First-principles data

[r2SCAN on HSE06 geometries] 2H-aluminium nitride, O–Ti complex (O_N–Ti_Al), charge -1, spin 3/2, about C1 symmetry, nucleus: Al with 4 N at 1.81 to 1.90 Å, 3.2 Å from the atom with the most spin: ²⁷Al quadrupolar coupling constant = -4.94 MHz, net unpaired spin inside the atomic Voronoi polyhedron = 0.015 electrons